Simulation summary

DD-PBE0 run on interstitial H at the (100) twin boundary in monoclinic HfO2, q = +1, 1 solute atom per 1.10 nm² (remark: not checked against measurements; no finite-size charge correction) finished: segregation energy of the most favorable segregation site, with respect to an interstitial site in bulk HfO₂ (negative for binding) = -0.03 eV